{"compound": "Zn2P4O12·8H2O", "space_group": "#2", "method": "DFT (r2SCAN)", "avg. Bader charge (Zn) [e]": 1.49, "avg. Bader charge (H) [e]": 0.63, "avg. Bader charge (P) [e]": 3.88, "avg. Bader charge (O) [e]": -1.43}
{"compound": "K2Co2PtO6", "space_group": "#12", "method": "r²SCAN+U", "formation enthalpy [eV atom⁻¹]": -1.32}
{"compound": "LiLaNp2O8", "space_group": "#65", "method": "r²SCAN shifted to the HSE06 gap", "optical absorption edge at 1 μm⁻¹ (direct transitions only) [eV]": 4.02, "calculated energy difference ΔE (absorption onset minus band gap) [eV]": 0.66, "optical absorption edge at 10 μm⁻¹ (direct transitions only) [eV]": 4.36, "absorption coefficient at 589 nm from direct transitions [per μm]": 0.00, "ideal solar cell efficiency η (thickness L = 0.5 μm, direct absorption) [%]": 0.3}
{"compound": "Y5CuTe4", "space_group": "#87", "method": "r²SCAN+rVV10", "DOS at the Fermi level [per eV per atom]": 0.32}
{"compound": "GdRh2In", "space_group": "#123", "method": "DFT (r2SCAN)", "volume per atom [Å3/atom]": 18.1}
{"compound": "TbCo12B6", "space_group": "R-3m", "method": "DFT (r2SCAN)", "C11 [GPa]": 368, "C12 [GPa]": 159, "C13 [GPa]": 127, "C33 [GPa]": 396, "C44 [GPa]": 131, "C14 [GPa]": -22.7}
{"compound": "Zn2GaSbO6", "space_group": "R3", "method": "DFT (r2SCAN)", "G [GPa]": 87.3, "Young's modulus [GPa]": 229, "negative ratio of transverse to axial strain": 0.31, "volumetric mass density [g cm⁻³]": 6.66, "incompressibility K [GPa]": 202, "universal anisotropic index": 0.22}
{"compound": "AgIr5S8", "space_group": "F-43m", "method": "DFT (r2SCAN)", "minimum Ir–S interatomic distance [Å]": 2.34, "minimum Ag–S interatomic distance [Å]": 2.43}
{"compound": "LiCuSn2Cl6", "space_group": "#146", "method": "r²SCAN+rVV10 shifted to the HSE06 gap", "optical absorption edge at 1 μm⁻¹ (direct transitions only) [eV]": 3.73, "calculated energy difference ΔE (absorption onset minus band gap) [eV]": 0.11, "optical absorption edge at 10 μm⁻¹ (direct transitions only) [eV]": 4.38, "absorption coefficient at 589 nm from direct transitions [per μm]": 0.00, "ideal solar cell efficiency η (thickness L = 0.5 μm, direct absorption) [%]": 0.5}
{"compound": "CoInTaS3", "space_group": "#11", "method": "DFT (r2SCAN)", "number of electrons in occupied 3d states per Co atom": 7.8, "DOS-weighted average of E − EF over occupied Co 3d states [eV]": -2.52, "number of electrons in occupied 5s states per In atom": 1.7, "DOS-weighted average of E − EF over occupied In 5s states [eV]": -4.11, "number of electrons in occupied 5p states per In atom": 1.0, "number of electrons in occupied 5d states per Ta atom": 3.8}
{"compound": "Zr2Ir2Au", "space_group": "#127", "method": "DFT (r2SCAN)", "average Bader volume per Zr atom [Å3]": 12.6, "average Bader volume per Ir atom [Å3]": 21.9, "average Bader volume per Au atom [Å3]": 22.6}
{"compound": "Ba8CuIn2", "space_group": "C2/m", "method": "DFT (r2SCAN)", "minimum Ba–Cu interatomic distance [Å]": 3.44, "minimum Ba–In interatomic distance [Å]": 3.56}
{"compound": "Co3B", "space_group": "Pnma", "method": "DFT (r2SCAN)", "zz component of the B electric-field-gradient tensor in its principal axis system [×10²¹ V/m²]": -0.31, "B-site field-gradient asymmetry parameter": 0.57, "magnitude of the B quadrupole coupling constant [MHz]": 0.302, "highest B NQR frequency [MHz]": 0.159}
{"compound": "TaNbIr2Ge2", "space_group": "#6", "method": "DFT (r2SCAN)", "volume per atom [Å3/atom]": 17.9}
{"compound": "BaMg2InGa", "space_group": "#107", "method": "DFT (r2SCAN)", "hyperbolic bandwidth [eV]": 0.00, "average interband ε₂ between 800 and 2500 nm": 18}
{"compound": "CsSr2PaO5", "space_group": "#71", "method": "hybrid DFT (HSE06)", "calculated smallest direct band-gap energy Eg,dir [eV]": 5.18, "calculated Eg (with SOC) [eV]": 4.91, "calculated minimum vertical band gap in the presence of SOC [eV]": 4.91}
{"compound": "Cs2YPuSe4", "space_group": "#10", "method": "hybrid DFT (HSE06)", "calculated smallest direct band-gap energy Eg,dir [eV]": 1.86}
{"compound": "YV6Sn2Ge4", "space_group": "#191", "method": "DFT (r2SCAN)", "resistivity × MFP, worst axis [×10⁻¹⁶ Ω m²]": 67.8}
{"compound": "C6H5NS4", "space_group": "P21/c", "method": "r²SCAN+rVV10 shifted to the HSE06 gap", "RI (long-wavelength limit)": 2.01, "high-frequency dielectric constant": 4.04, "real part of the complex refractive index at 589 nm": 2.14, "optical birefringence (λ → ∞)": 0.147, "birefringence Δn at 589 nm": 0.176, "νd": 7.6}
{"compound": "La2RhPd2", "space_group": "#38", "method": "DFT (r2SCAN)", "resistivity × MFP, worst axis [×10⁻¹⁶ Ω m²]": 23.8}
{"compound": "Cr2TiO4", "space_group": "I41/amd", "method": "r²SCAN+U", "separation of the two highest valence bands in the VBM spin channel [eV]": 0.21}
{"compound": "RhZnGa4", "space_group": "#140", "method": "DFT (r2SCAN)", "avg. Bader charge (Rh) [e]": -1.03, "avg. Bader charge (Zn) [e]": 0.23, "avg. Bader charge (Ga) [e]": 0.20}
{"compound": "Cu3In2(PO4)4", "space_group": "P21/c", "method": "DFT (r2SCAN)", "G [GPa]": 49.3, "Young's modulus [GPa]": 126, "negative ratio of transverse to axial strain": 0.28, "volumetric mass density [g cm⁻³]": 4.49, "incompressibility K [GPa]": 92.0, "universal anisotropic index": 0.36, "observed": "density = 4.519 g/cm³ (monoclinic, calculated from X-ray cell)"}
{"compound": "Ir2HfSi", "space_group": "#63", "method": "DFT (r2SCAN)", "volume per atom [Å3/atom]": 15.3}